Simulation summary

With PBEsol on r2SCAN+rVV10 geometries, we obtain for a free-standing (111) film of 6 cation layers cut from polar orthorhombic (Pca21) Hf0.5Zr0.5O2 (polar axis c, Hf and Zr in alternate planes, 1×2 cell, with 2 × (OH⁻ added on the positive face and H⁺ added on the negative face), doped with 2 La for Hf and 1 O vacancy per 91 Å² cell, dopants in the outermost cation layer at the polarization's negative face) (remark: not checked against measurements; includes a lasting rearrangement of the host; sensitive to the arrangement of H) a change in vacuum-level offset upon doping (positive-polarization face minus negative-polarization face) of 0.53 eV.

With PBEsol on r2SCAN+rVV10 geometries, we obtain for an m-Hf0.5Zr0.5O2 (-111) slab in vacuum (P21/c, 6 cation layers) (Hf and Zr in alternate planes, with 2 H2O taken up on each face, doped with 2 N for O and 1 O vacancy per 44 Å² cell, dopants in the outermost cation layer at the face with the higher vacuum level before doping) (remark: not checked against measurements; sensitive to the arrangement of H) a ΔE_vac(doped) − ΔE_vac(undoped), both taken as the originally higher-E_vac face minus the originally lower one of -0.83 eV.